Computed values

Q: What does derived from HSE06, and from a hydrogen-like model (on r²SCAN+rVV10's band mass), and from the study of a defect (r²SCAN+rVV10, against HSE06's band edges) give for a substitutional La impurity at the Sr site in orthorhombic inverse perovskite Sr3SiO?
A: The formation energy of ionised La at the conduction-band bottom is 0.36 eV.